Simulation summary

compound  space group  system  theory  remark  result
pre-reaction complex of the gas-phase protolysis TiCl4 + CH3SH → Ti(CH3S)Cl3 + HCl  -  calculated as a singlet  r²SCAN-D4//ωB97X-D3(BJ)  not checked against measurements  relative enthalpy ΔH at 298 K (isolated reactants taken as zero) -31.8 kJ/mol
(NH2 + H)/AlN(10-10) at a coverage of one NH2 on each surface Al and one H on each surface N  -  reaction N-H* + Si2Cl6 → N-Si(SiCl3)Cl2* + HCl (first ligand exchange; SiCl3 = trichlorosilyl), simulation cell of area 0.93 nm²  r²SCAN+rVV10  this method missed its lab check on barriers; the saddle may be that of another motion  Ea (from the adsorbed state) 0.39 eV; transition-state energy relative to the separated reactants -1.01 eV; transition-state energy relative to the adsorbed products 0.90 eV; overall barrier for reaction and desorption, taken as the largest uphill energy difference from any earlier to any later state 1.57 eV
Ta4N3  I4/mmm, #139  Be_i center, ordered-vacancy NaCl-type structure  optB86b-vdW on r²SCAN geometries  not checked against measurements  heat of solution of Be from bulk beryllium 1.27 eV
cubic GaAs  -  (C_As–Si_Ga) defect complex, energetically preferred configuration in each charge state  r²SCAN  -  lowest eigenvalue of the elastic dipole tensor in charge state 0 (positive for lattice expansion) -15.6 eV; second-largest principal component of the elastic dipole tensor for charge state 0 (positive if the defect expands the lattice) -14.1 eV; highest principal component of the elastic dipole tensor, P_max (charge state 0, positive for expansion of the host) -14.1 eV
TiN(111), with a full layer of O in the places of the next N  -  band of the symmetric Ti-O stretch of O bonded to three Ti (the higher in wavenumber of 2 such; one mode per cell), simulation cell of 0.9 nm²  rev-vdW-DF2  not checked against measurements; an idealized termination  IIR per cell (E ⊥ surface) 120 km/mol
rock-salt MgO  -  (Sc_Mg–Va_Mg) defect complex, charge +1, spin 1, about C2v symmetry, nucleus: Mg with 6 O at 2.06 to 2.12 Å, 2.12 Å from the atom with the most spin  r²SCAN on HSE06 geometries  HSE06, which gave the structure, may spread the hole too far  e²qQ/h for ²⁵Mg -1.25 MHz; atomic spin population (Voronoi partitioning) -0.009 electrons
a single Ta adatom at a close-packed step of Pt(100)  -  -  transition-state theory on RPBE with r²SCAN+rVV10's prefactor  the same calculation in r2SCAN+rVV10 missed its lab check on barriers; the adatom is metastable, as it's lower once it enters or rearranges the surface; the prefactor is assumed, and may be tenfold off  exchange rate per path for step descent at 25 °C 1.5e+10 s⁻¹; exchange rate per path for step descent at 100 °C 4.2e+10 s⁻¹
Ir  Fm-3m, #225  cleavage through a sheet of Mn on Ir sites in the (111) plane, manganese sheet concentration 3.91/nm², equivalent to 1 in every 4 primitive planar cells, neutral supercell, to be split at an interlayer distance of 2.22 Å, Mn in the still intact crystal  r²SCAN  -  Mn Bader charge 1.04 e; shortest Mn-Ir interatomic distance 2.716 Å; local magnetic moment on Mn 3.53 Bohr magnetons; expansion perpendicular to the sheet 0.01 Å